First-principles data

Compound, Case, Theory, Result
"AlN(10-10), with one NH2 on each top Al and one H on each top N, after replacing 2.2 NH2 per nm² by Cl", 0.93 nm² cell, r2SCAN+rVV10, number of severed backbonds in the slab cell 0.0
Ir(Me-amd)(CO) adsorbed on Ir(111), "Me-amd: N,N'-dimethylacetamidinate", rev-vdW-DF2, minimum Ir(ads)-Ir(surf) bond distance 2.48 Å; smallest bond length between N of the adsorbate and Ir of the surface 2.08 Å; smallest bond length between C of the adsorbate and Ir of the surface 2.02 Å; longest C-N bond length in the adsorbate 1.49 Å; intra-adsorbate C–C bond length 1.51 Å; Ir-N bond length of the adsorbed species 2.14 Å